Task: estimate the DFT (PBEsol) result for tetragonal IrGaO4 (space group I41md).
Answer: ΔEf -1.28 eV per atom

Task: estimate the DFT-LDA result for tetragonal AgCd2GaO4 (100) (space group I-42m) (d_slab = 7.7 Å).
Answer: E_vac − E_CBM 6.49 eV

Q: What does HISS give for the (010) surface of CaMg2Rh (space group Pnma) (7.8 Å film) (remark: doubtful: it includes the strain energy of another functional's geometry)?
A: The surface energy is 0.82 J/m2.

Task: estimate the WC result for monoclinic CsAlSe2 (001) (space group C2/c) (d_slab = 22.2 Å).
Answer: E_vac − E_CBM 2.49 eV

Q: What does HSE06 hybrid DFT give for a neutral vacancy on the P sublattice (site 2 of 3) in monoclinic GaAl5P3As3 (space group Pm) (24-atom supercell)?
A: The computed largest energy gap near the Fermi level is 0.935 eV and the computed gap between the highest occupied and lowest unoccupied levels is 0.000 eV.

Q: What does DFT (PBEsol) give for rhombohedral CaTiO3 (10-11) (space group R-3) (d_slab = 8.7 Å)?
A: The ionization potential is 4.96 eV.

Q: What does DFT (PBEsol) give for a (11-20) thin film of MgCuAs (~8 Å thick, indexed on the ordered crystal's axes)?
A: The E_vac − E_CBM is 4.22 eV.

Task: estimate the DFT (PBEsol) result for tetragonal RbNaO (100) (space group P4/nmm) (d_slab = 8.1 Å).
Answer: surface energy 0.29 J/m2

Q: What does HSE06 hybrid DFT give for orthorhombic ordered W0.5Mo0.5C (100) (space group Imm2) (d_slab = 7.2 Å) (remark: doubtful: it includes the strain energy of another functional's geometry)?
A: The surface energy is 4.01 J/m2.

Task: estimate the DFT-LDA result for trigonal LaGeI (space group P-3m1).
Answer: computed band-gap energy 0.00 eV

Task: estimate the HSE06 hybrid DFT result for a neutral Rh vacancy (next to 2 Al and 10 Rh) in Rh7Al (space group Fm-3m) (32-atom cell, Al-rich) (remark: doubtful: it includes the strain energy of another functional's geometry).
Answer: E_form 1.95 eV

Q: What does DFT-LDA give for a Si substitutional on Ga (6-fold site) in tetragonal SrNiGa3 (space group I4mm) (16.7% Si substitution)?
A: The density of states within about 0.4 eV of the Fermi energy is 0.453 states/eV per atom.

Q: What does r2SCAN meta-GGA give for a Pd substitutional on Pt (next to 12 Pt) in cubic MgPt7 (space group Fm-3m) (1 out of 28)?
A: The cell parameter a is 7.865 Å, the mean dopant–neighbour distance over the 12 closest atoms is 2.780 Å and the ΔV/V (per-atom volumes) is -0.093 %.

Q: What does r2SCAN+rVV10 give for a Co substitutional on Ag in chalcopyrite AgGaSe2 (space group I-42d) (1 out of 8)?
A: The substitution energy E_sub is 0.92 eV.

Q: What does r2SCAN+D3(BJ)-ATM give for tetragonal CaMgLa2 (110) (space group P4/mmm) (d_slab = 5.7 Å)?
A: The work function is 3.07 eV.

Q: What does r2SCAN meta-GGA give for MoIr3Al2 (space group P4/mmm)?
A: The density of states within about 0.2 eV of the Fermi energy is 0.252 states/eV per atom.

Q: What does r2SCAN+SOC give for a neutral Te-on-Sb antisite (site 1 of 2) in tetragonal Ba8Sb5Te (space group I-4) (28-atom supercell) (remark: doubtful: the average over energy may be far from the value at the Fermi level itself, and can even change the other way)?
A: The density of states within about 0.4 eV of the Fermi energy is 0.514 states/eV per atom.

Q: What does r2SCAN+rVV10 give for MnRu4FeGa2 (space group P4/mmm) (remark: doubtful: the average over energy may be far from the value at the Fermi level itself, and can even change the other way)?
A: The electron spin polarization in an energy window around EF is 61.93 %.

Q: What does DFT (PBEsol) give for the (110) surface of FeCo2Pt (space group P4mm) (5.6 Å film)?
A: The average nearest-neighbor distance is 2.419 Å, the film thickness t from the outermost nuclear positions is 3.831 Å and the minimum distance between any two atoms is 2.320 Å.

Q: What does r2SCAN meta-GGA give for a neutral vacancy on the Br sublattice in rhombohedral KCaBr3 (space group R-3) (30-atom simulation cell, with respect to the elemental phases)?
A: The E_form is 4.51 eV.

Q: What does r2SCAN meta-GGA give for Bi substituting for S (site 1 of 3) in Ag2CdSiS4 (space group Pmn21) (1 in 16)?
A: The substitution energy E_sub is 2.59 eV.

Q: What does BEEF-vdW give for a Ba substitutional on Cs in tetragonal CsCl2 (space group I4/mmm) (1 out of 10) (remark: doubtful: it includes the strain energy of another functional's geometry)?
A: The substitution energy E_sub is -2.74 eV.

Task: estimate the r2SCAN meta-GGA result for a neutral vacancy on the Cs sublattice in monoclinic CsLiMgS2 (space group C2/m) (30-atom supercell).
Answer: average outward relaxation of the first-neighbor shell around the defect -0.023 Å and maximum change in position of a host atom 0.308 Å

Task: estimate the HSE06 hybrid DFT result for tetragonal ScNi2Cu4 (101) (space group I4/mmm) (d_slab = 3.7 Å).
Answer: density of states within about 0.2 eV of the Fermi energy 0.303 states/eV per atom